Computed values

Formula  Symmetry  System  Theory  Result
In2GaAlN4  Amm2  +1% uniaxial strain along [100]  HSE06+BSE  median optical transition energy E_med 6.141 eV
K2Au2SnTe4  C222, no. 21  -  DFT (r2SCAN)  median optical transition energy E_med 3.038 eV
Na2CdBr4  Cmmm, no. 65  under uniaxial strain of -0.75% in the [001] direction  DFT-PBEsol  median optical transition energy E_med 7.789 eV; strain energy E_s 0.221 meV per atom; σ_uniaxial (tensile > 0) -0.239 GPa
Ca2CdZnSe4  Fmm2  -  r2SCAN50  median optical transition energy E_med 8.854 eV
Bi3SbSe2Te4  Pm, no. 6  -  Hartree-Fock  median optical transition energy E_med 7.059 eV
Ag4SiCSe6  Pm, no. 6  -  DFT (r2SCAN)  median optical transition energy E_med 3.824 eV
molybdenum trioxide  P-42_1m, no. 113  -  TASK  median optical transition energy E_med 5.358 eV
HfV2WO10  P4, no. 75  -  r2SCANh  median optical transition energy E_med 6.528 eV
Zr2PtS6  P-31m  -  HSE06+BSE  median optical transition energy E_med 3.785 eV
HfZrMo4O16  C2, no. 5  +0.5% equibiaxial strain in (001)  DFT-PBEsol  median optical transition energy E_med 6.377 eV; strain energy E_s 0.278 meV per atom; mean in-plane stress (negative in compression) 0.973 GPa
Pb4CdSeTe4  I4/mmm, no. 139  -  B3LYP  median optical transition energy E_med 3.053 eV
Cu2ZnSnS4  Pmn21  -  GAM  median optical transition energy E_med 4.661 eV
cubic tin telluride  -  under uniaxial strain of +1% in the [111] direction  DFT (r2SCAN)  median optical transition energy E_med 1.444 eV; strain energy E_s 0.490 meV per atom; σ_uniaxial (tensile > 0) 0.467 GPa
SrAl2O4  P21  -1.5% biaxial strain in the (010) plane  TPSS  median optical transition energy E_med 11.03 eV; strain energy E_s 3.219 meV per atom; mean in-plane stress (negative in compression) -2.241 GPa
Hf2SnS4Se2  P3m1, no. 156  biaxially strained by +1.5% in the (0001) plane, cell otherwise fixed  r2SCAN+D3(BJ)  median optical transition energy E_med 5.105 eV; strain energy E_s 5.206 meV per atom; mean in-plane stress (negative in compression) 2.397 GPa
CaNbVO6  P-1, no. 2  ordered P-1 structure with 67% unlike-atom pairs  hybrid DFT (HSE06)  median optical transition energy E_med 8.166 eV